Computed values

FrLiPo (No. 129) by r2SCAN meta-GGA -> lattice constant a 5.233 Å, lattice constant c 8.662 Å
MgPb2Se3 (P-3m1), (10-10) surface, 7.2 Å film by SG4 (remark: doubtful: it includes the strain energy of another functional's geometry) -> surface energy 0.47 J/m2
CdHg2S4Zn (No. 121) by Stillinger-Weber (force field) -> shear modulus (Hill average) 26.70 GPa, Young's modulus (Hill average) 70.67 GPa, elastic constant C11 93.79 GPa, elastic constant C12 51.16 GPa, elastic constant C13 53.08 GPa, elastic constant C33 98.94 GPa
BaCrCuTe3 (No. 11), neutral Te interstitial, 24-atom cell, from the pure elements by BEEF-vdW (remark: doubtful: it includes the strain energy of another functional's geometry) -> formation energy 0.95 eV
Ga4AlSb5 (Cm), neutral Ga-on-Sb antisite (site 5 of 5), 30-atom cell, from the pure elements by DFT-LDA (remark: doubtful: it includes the strain energy of another functional's geometry) -> formation energy 1.19 eV
HfLaO6Sb (No. 149), (11-20) surface, 10.8 Å film by HSEsol -> calculated band gap 4.41 eV
Ca2MoO5 (No. 5), (100) surface, 12.9 Å film by r2SCAN meta-GGA -> ionization energy 5.63 eV
Sr6RhSb2 (P-62m), (10-10) surface, 22.5 Å film by r2SCAN meta-GGA -> density of states within about 0.2 eV of the Fermi level 0.572 states/eV per atom
Ag2Pt3 (No. 166), (10-11) surface, 9.6 Å film by vdW-DF-C09 -> density of states within about 0.2 eV of the Fermi level 0.988 states/eV per atom
VMo3 (Immm), (010) surface, 10.9 Å film by HSE12s -> calculated band gap 0.00 eV
ZrTiSn (I4/mmm), (100) surface, 4.0 Å film by r2SCAN meta-GGA (remark: doubtful) -> net magnetic moment 0.45 μB/atom
Al3As2P (No. 119), neutral H interstitial, 30-atom cell, from the pure elements by DFT (PBEsol) -> formation energy 1.78 eV